DFT results

aqueous conversion of [Fe(C5H11NO2S)(OH)(H2O)4]²⁺ (octahedral, sextet, ligand bound by 1 carboxyl O, protonated at amine N) to [Fe(C5H11NO2S)(OH)(H2O)2]²⁺ (octahedral, sextet, ligand bound by 1 amine N, 1 carboxyl O and 1 thioether S, protonated at carboxyl O), balanced by liquid water; ligand, in any protonation state: L-methioninate
functional: LC-ωPBE-D3(BJ)/SMD//B3LYP-D4 with no outer waters
remark: not checked against measurements
standard Gibbs free energy change at 25 °C: -6.2 kJ mol⁻¹

iodine-doped ZnSe (F-43m) with a dopant concentration of 6.9×10²⁰ atoms/cm³ (3.12% of the selenium replaced), neutral dopants arranged periodically, fixed undoped r2SCAN cell, without spin-orbit interaction
functional: HSE06 on r2SCAN geometries
remark: not checked against measurements; the sampled k-points may miss some valleys
E_F − E_CBM of the pure host at equal electron concentration with a homogeneous compensating background charge: 1.217 eV